First-principles data

With r2SCAN, we obtain for N3O2Zr8 [No. 12] an imaginary dielectric function ε2 (interband only) at 3 eV of 12 and an imaginary dielectric function ε2 (interband only) at 5 eV of 8.0.
With r2SCAN, we obtain for AgCuPd [No. 63] an imaginary dielectric function ε2 (interband only) at 3 eV of 9.8 and an imaginary dielectric function ε2 (interband only) at 5 eV of 4.7.
With r2SCAN, we obtain for As2Cu2Mg [No. 139] an imaginary dielectric function ε2 (interband only) at 0.5 eV of 58, an imaginary dielectric function ε2 (interband only) at 0.75 eV of 53, an imaginary dielectric function ε2 (interband only) at 1 eV of 36, an imaginary dielectric function ε2 (interband only) at 1.25 eV of 24, an imaginary dielectric function ε2 (interband only) at 1.5 eV of 17 and an imaginary dielectric function ε2 (interband only) at 2 eV of 9.9.
With r2SCAN, we obtain for BrCeCu6O8 [No. 225] an imaginary dielectric function ε2 (interband only) at 3 eV of 4.7 and an imaginary dielectric function ε2 (interband only) at 5 eV of 2.6.
With r2SCAN, we obtain for Ca2PdGa3 [Fmmm] an imaginary dielectric function ε2 (interband only) at 3 eV of 6.5 and an imaginary dielectric function ε2 (interband only) at 5 eV of 5.9.
Calculations on TaPt9Cu2 [P4/mmm] with r2SCAN yield an imaginary dielectric function ε2 (interband only) at 3 eV of 14 and an imaginary dielectric function ε2 (interband only) at 5 eV of 6.9.
With r2SCAN, we obtain for AuCa4Ir [No. 15] an imaginary dielectric function ε2 (interband only) at 3 eV of 5.5 and an imaginary dielectric function ε2 (interband only) at 5 eV of 4.6.
With r2SCAN, we obtain for Hf3Rh4Si4 [No. 71] an imaginary dielectric function ε2 (interband only) at 3 eV of 15 and an imaginary dielectric function ε2 (interband only) at 5 eV of 8.9.
Calculations on Al2MgPd2 [No. 164] with r2SCAN yield an imaginary dielectric function ε2 (interband only) at 3 eV of 7.7 and an imaginary dielectric function ε2 (interband only) at 5 eV of 4.9.
Calculations on GaLaSn [No. 156] with r2SCAN yield an imaginary dielectric function ε2 (interband only) at 0.5 eV of 22, an imaginary dielectric function ε2 (interband only) at 0.75 eV of 48, an imaginary dielectric function ε2 (interband only) at 1 eV of 36, an imaginary dielectric function ε2 (interband only) at 1.25 eV of 29, an imaginary dielectric function ε2 (interband only) at 1.5 eV of 22 and an imaginary dielectric function ε2 (interband only) at 2 eV of 19.
With r2SCAN, we obtain for ScZrCo2 [Fm-3m] an imaginary dielectric function ε2 (interband only) at 3 eV of 19 and an imaginary dielectric function ε2 (interband only) at 5 eV of 11.
With r2SCAN, we obtain for TmPt2Si [Pnma] an imaginary dielectric function ε2 (interband only) at 3 eV of 14 and an imaginary dielectric function ε2 (interband only) at 5 eV of 8.0.
With r2SCAN, we obtain for Hf3Fe2Rh [P4/mmm] an imaginary dielectric function ε2 (interband only) at 0.5 eV of 54, an imaginary dielectric function ε2 (interband only) at 0.75 eV of 33, an imaginary dielectric function ε2 (interband only) at 1 eV of 21, an imaginary dielectric function ε2 (interband only) at 1.25 eV of 21, an imaginary dielectric function ε2 (interband only) at 1.5 eV of 19 and an imaginary dielectric function ε2 (interband only) at 2 eV of 18.
With r2SCAN, we obtain for Au5LiPd2 [No. 139] an imaginary dielectric function ε2 (interband only) at 0.5 eV of 38, an imaginary dielectric function ε2 (interband only) at 0.75 eV of 28, an imaginary dielectric function ε2 (interband only) at 1 eV of 19, an imaginary dielectric function ε2 (interband only) at 1.25 eV of 18, an imaginary dielectric function ε2 (interband only) at 1.5 eV of 21 and an imaginary dielectric function ε2 (interband only) at 2 eV of 14.
Calculations on CMo2Si2Th [No. 123] with r2SCAN yield an imaginary dielectric function ε2 (interband only) at 3 eV of 15 and an imaginary dielectric function ε2 (interband only) at 5 eV of 11.
Calculations on La2Rh4ScSi3 [No. 115] with r2SCAN yield an imaginary dielectric function ε2 (interband only) at 3 eV of 16 and an imaginary dielectric function ε2 (interband only) at 5 eV of 9.5.
Calculations on AlLaPt [No. 57] with r2SCAN yield an imaginary dielectric function ε2 (interband only) at 0.5 eV of 57, an imaginary dielectric function ε2 (interband only) at 0.75 eV of 45, an imaginary dielectric function ε2 (interband only) at 1 eV of 35, an imaginary dielectric function ε2 (interband only) at 1.25 eV of 33, an imaginary dielectric function ε2 (interband only) at 1.5 eV of 26 and an imaginary dielectric function ε2 (interband only) at 2 eV of 19.
Calculations on RhSc2Zn3 [No. 166] with r2SCAN yield an imaginary dielectric function ε2 (interband only) at 3 eV of 13 and an imaginary dielectric function ε2 (interband only) at 5 eV of 7.5.
With r2SCAN+rVV10, we obtain for CaIn2Bi [I-4m2] an imaginary dielectric function ε2 (interband only) at 3 eV of 11 and an imaginary dielectric function ε2 (interband only) at 5 eV of 4.4.
With r2SCAN, we obtain for Ni2PuSi2 [No. 139] an imaginary dielectric function ε2 (interband only) at 0.5 eV of 36, an imaginary dielectric function ε2 (interband only) at 0.75 eV of 54, an imaginary dielectric function ε2 (interband only) at 1 eV of 32, an imaginary dielectric function ε2 (interband only) at 1.25 eV of 28, an imaginary dielectric function ε2 (interband only) at 1.5 eV of 19 and an imaginary dielectric function ε2 (interband only) at 2 eV of 10.
Calculations on Mg6NiRh5 [No. 71] with r2SCAN yield an imaginary dielectric function ε2 (interband only) at 0.5 eV of 37, an imaginary dielectric function ε2 (interband only) at 0.75 eV of 21, an imaginary dielectric function ε2 (interband only) at 1 eV of 13, an imaginary dielectric function ε2 (interband only) at 1.25 eV of 11, an imaginary dielectric function ε2 (interband only) at 1.5 eV of 14 and an imaginary dielectric function ε2 (interband only) at 2 eV of 14.
Calculations on Ag2CoY5 [No. 55] with r2SCAN yield an imaginary dielectric function ε2 (interband only) at 3 eV of 8.2 and an imaginary dielectric function ε2 (interband only) at 5 eV of 4.0.
Calculations on Ba3WN3 [P63/m] with r2SCAN+rVV10 yield an imaginary dielectric function ε2 (interband only) at 0.5 eV of 0.74, an imaginary dielectric function ε2 (interband only) at 0.75 eV of 4.4, an imaginary dielectric function ε2 (interband only) at 1 eV of 6.1, an imaginary dielectric function ε2 (interband only) at 1.25 eV of 4.4, an imaginary dielectric function ε2 (interband only) at 1.5 eV of 3.3 and an imaginary dielectric function ε2 (interband only) at 2 eV of 2.2.
Calculations on Cu2Ga5Sc4 [No. 10] with r2SCAN yield an imaginary dielectric function ε2 (interband only) at 3 eV of 14 and an imaginary dielectric function ε2 (interband only) at 5 eV of 9.7.